[r2SCAN+rVV10//rev-vdW-DF2] dissociation of adsorbed CH3OH into adsorbed CH2OH and H on Mo(110) with 1.7 preadsorbed ethylbenzene molecules per nm², 1.75 nm² cell, PhEt: ethylbenzene (remark: the same calculation in rev-vdW-DF2 missed its lab check on clean surfaces' barriers; the search may have missed a lower arrangement of the layer; the clean surface's cell may differ in width): transition-state energy relative to that on the clean surface, both referenced to the gas phase = 0.17 eV
[RPBE//rev-vdW-DF2] H loss from adsorbed NH3 to give NH2* and H* on Ru(0001) after preadsorption of 1.9 C5H5 per nm², surface cell area 1.59 nm² (remark: the clean surface's cell may differ in width): transition-state energy relative to that on the clean surface, both referenced to the gas phase = 0.23 eV
[r2SCAN+rVV10//rev-vdW-DF2] reaction Rh(acac)(cod)* → Rh(acac)* + cod* on Rh(111) precovered with 10.2 Si per nm², 1.57 nm² cell, acac: acetylacetonate, cod: 1,5-cyclooctadiene (remark: the same calculation in rev-vdW-DF2 missed its lab check on clean surfaces' barriers; the barrier may be far too high, as the path may not begin at the reactant's lowest pose; the surface itself rearranges; the clean surface's value is doubtful; only an estimate, as no saddle converged; the slab's lower magnetic state isn't used; it binds differently on the clean surface): transition-state energy relative to that on the clean surface, both referenced to the gas phase = -0.61 eV